First-principles data

Formula & System & Method & Remark & Result \\
\hline
wurtzite AlN co-doped with Li (12.5% of cation sites) and Hf (25% of cation sites) & no applied stress, one quasirandom Al$_{30}$Hf$_{12}$Li$_6$N$_{48}$ supercell, single-domain homogeneous reversal by way of the h-BN-type structure & r2SCAN+rVV10 & - & V/N$_{cation}$ at the transition state 22.17 Å3; c/a ratio at the transition state 1.298; theoretical electronic band gap (at the transition state) 2.03 eV \\
the aqueous oxidation of the Ge-Si bond of Ge(SiH3)(OH)2-SiH3 (a cluster model of SiGe) by H2O2 & no further explicit waters, etchant at 1 mol/L, multistep oxidation & LC-ωPBE-D3(BJ)/SMD//B3LYP-D4 & this method missed its lab check; the change with temperature is unreliable; ωB97M-V's barriers for Ge and SiGe are far above those from measured etch rates & log10 of the reaction rate per bond in 1/s from the Eyring equation at 80 °C with 1 M etchant -7.3 \\
wurtzite-phase ZnO(0001) ALD starting surface with 5.6 bridging hydroxyls (OH) per nm² & reaction O-SnI3* + H2O → O-SnI2(OH)* + HI (co-reactant's ligand exchange; following O-H* + SnI4 → O-SnI3* + HI; the grafted Sn is bonded to two O of the surface; one surface proton has also moved), slab model with a 1.08 nm² lateral cell & rev-vdW-DF2//r2SCAN+rVV10 & not checked against measurements; other bonds change too; the polar slab has an unscreened field & reaction energy from separated reactants to separated products 1.22 eV; reaction energy from separated reactants to adsorbed products, before desorption 0.82 eV; energy required to desorb the gaseous product 0.40 eV \\
otherwise adsorbate-free GaAs(110) surface & reaction Cl* + H* → HCl(g) (recombinative desorption) at two bonded surface atoms (Ga-Cl and As-H), slab model with a 1.35 nm² lateral cell & r2SCAN+rVV10 & not checked against measurements & reaction energy including product desorption 1.31 eV; reaction energy to the adsorbed products, before desorption 0.99 eV; energy required to desorb the gaseous product 0.33 eV \\
tetragonal rutile tin dioxide & vacant Sn site, total magnetization (μB): 2 for q = -2, 1 for q = -3 & HISS & one charge is never the lowest (negative U); this method missed its lab check & (-2/-3) level relative to the valence band maximum 2.91 eV; (-2/-3) level's depth below the conduction band minimum 1.14 eV \\
low-density amorphous InGaZnO$_4$ (4.75 g/cm³) & O vacancy (charge +1; the missing O was bonded to 1 In, 1 Ga and 2 Zn; nearest metals Ga at 2.0 Å, In at 2.1 Å, Zn at 2.7 Å, Zn at 2.8 Å and In at 3.3 Å) & HSE06 on r2SCAN geometries & not checked against measurements; a learned potential made the glass; this form is never the stable one in HSE06 & root-mean-square width of the entire electron spin resonance spectrum arising from indium, gallium and hydrogen hyperfine interactions 410.5 mT; residual In, Ga and H hyperfine-induced ESR width without the dominant nucleus (SD of the full spectrum about its centre) 80.7 mT; spin participation ratio (as a fraction of a cell of about 170 atoms) 0.047 \\
dissociation CH$_3$* → CH$_2$* + H* on the mixed Al/Rh-terminated RhAl(110) surface precovered with 7.9 CH$_3$ per nm² & slab area 1.01 × 10⁻¹⁴ cm² per cell & harmonic transition-state theory on r2SCAN+rVV10//rev-vdW-DF2 & the same calculation in rev-vdW-DF2 missed its lab check on clean surfaces' barriers & log10(k$_f$/s⁻¹) at 200 °C 4.9; log10(k$_f$/s⁻¹) at 300 °C 6.3; log10(k$_f$/s⁻¹) at 400 °C 7.3; log10 of the reverse rate coefficient in s⁻¹ per surface site at 300 °C, for unit coverages of the reacting species 5.9 \\
antipolar o-phase of ZrO$_2$ with space group P 2_1/b 2_1/c 2_1/a (Pbca) & in-plane cell vectors of the polar phase's (011) plane scaled by +3% biaxial strain, own orientation of lowest energy & HSE06 on r2SCAN+rVV10 geometries & not checked against measurements & ΔE vs. polar Pca21 film 23.2 meV per formula unit \\